DFT results

SrPdAuSn2 in P4/nmm was studied in r2SCAN meta-GGA, where its DOS at the Fermi level equals 0.45 per eV per atom. Hf4AgIn in Cmmm, orthorhombic was studied in r2SCAN meta-GGA, where its DOS at the Fermi level equals 0.68 per eV per atom. Within r2SCAN meta-GGA, Sc2Ti4Ge3N3 in C2/c, monoclinic is found to have a DOS at the Fermi level of 0.48 per eV per atom. IrGa in C2/m, monoclinic was studied in r2SCAN meta-GGA, where its DOS at the Fermi level equals 0.67 per eV per atom. CoS2 in C2/m, monoclinic was studied in r2SCAN meta-GGA, where its DOS at the Fermi level equals 0.20 per eV per atom. Within r2SCAN meta-GGA, Ca5YbO6 in C2/m, monoclinic is found to have a DOS at the Fermi level of 0.23 per eV per atom. TaV2B in Cmcm, orthorhombic was studied in r2SCAN meta-GGA, where its DOS at the Fermi level equals 0.68 per eV per atom. Within r2SCAN meta-GGA, BiTiS2 in P2/c is found to have a DOS at the Fermi level of 0.56 per eV per atom. Ca3Ag2Sn in P4/mmm, tetragonal was studied in r2SCAN meta-GGA, where its DOS at the Fermi level equals 0.51 per eV per atom. Gd3Co2Ge4 in C2/m, monoclinic was studied in r2SCAN meta-GGA, where its DOS at the Fermi level equals 0.38 per eV per atom. Ta4FeGe3 in I4/mcm, tetragonal was studied in r2SCAN meta-GGA, where its DOS at the Fermi level equals 0.42 per eV per atom. Within r2SCAN meta-GGA, Ni5Ga in Cmmm, orthorhombic is found to have a DOS at the Fermi level of 0.74 per eV per atom.